First-principles data

DFT-r2SCAN gives Hg3BeS4 [I-42m] a bulk elastic modulus of 67 GPa.
DFT-r2SCAN gives ZnBe3Se4 [I-42m] a bulk elastic modulus of 76 GPa.
r2SCAN+rVV10 predicts that CdS₂O₃·2H₂O [P2₁/c] has a crystal density of 3.18 g/cm3, an E_compound − E_competing phases of 39 meV atom⁻¹ and a cohesive energy of the solid of 3.72 eV atom⁻¹.
a photovoltaic cell's simulation (drift-diffusion, with HSE06's gap and AMSET on r2SCAN's bands) gives Cu₂SiSe₃ [Cc] a laser power converter efficiency at a wavelength of 520 nm of 38.1 %, a fill factor under 520 nm laser illumination of 84 %, a short-circuit current per unit incident power under 520 nm laser illumination of 412 mA/W and a PV cell open circuit voltage under laser light (λ = 520 nm) of 1.10 V.
AFQMC on the volume (with the RPA's size correction) gives BaGaSi5O2N7 [P1] a bulk modulus K calculated with AFQMC of 152.8 GPa, an AFQMC equilibrium volume of 12.39 A^3/atom and a relative AFQMC correction to the equilibrium volume of 0.1 %.
DFT-r2SCAN gives Heusler Ni₂LiGe [Fm3̄m] (remark: the magnetic order is undecided) a maximum local magnetic moment of 0.12 μ_B, a Js of 0.06 T, a magnitude of the spin polarization at the Fermi level of 24 % and a magnetic energy difference ΔE = E_other − EFM (lowest-energy other order) of 0.0 meV per magnetic atom.
r2SCAN+rVV10 predicts that BeCu₂I₄(211) surface [I4̄2m] has a surface energy of 0.30 J m⁻².
DFT-r2SCAN predicts that Ga₂Cu₂Se₃S [C2] has a calculated energy gap of 0.73 eV. Measurements on CuGaS0.5Se1.5 (alloy, I-42d) find an optical gap of 1.67 eV (absorption).
DFT-r2SCAN predicts that Na₂MgS₂O₈(0001) surface [P3̄] has a valence band maximum below the vacuum level of 6.71 eV.
DFT-r2SCAN predicts that Pt₈Zr [I4/mmm] has a net magnetic moment μ of 0.00 μ_B/atom.
DFT-r2SCAN gives Al₈Fe₄Sc(100) surface [I4/mmm] a surface energy of 1.69 J m⁻².
DFT-r2SCAN predicts that ZrNb2C2 [R3m] has a crystal density of 7.26 g/cm3, a cohesive energy of the solid of 7.45 eV atom⁻¹ and an electronic density of states at the Fermi level N(EF) of 0.444 per eV per atom.